compound & symmetry & system & functional & result \\
\hline
Ga1 La1 Zn1 & P6$_3$mc & (10$\bar{1}$2)-oriented surface & PET-MAD & E$_{ads}$(N$_2$, molecular) (MLIP energies and geometries) -0.85 eV \\
LaFe2Si2 & I4/mmm & (101) surface & PET-MAD & E$_{ads}$(N$_2$, molecular) (MLIP energies and geometries) -1.96 eV; dissociative adsorption energy of N$_2$ with fragments on neighboring sites, relaxed and evaluated with a machine-learned potential -2.44 eV \\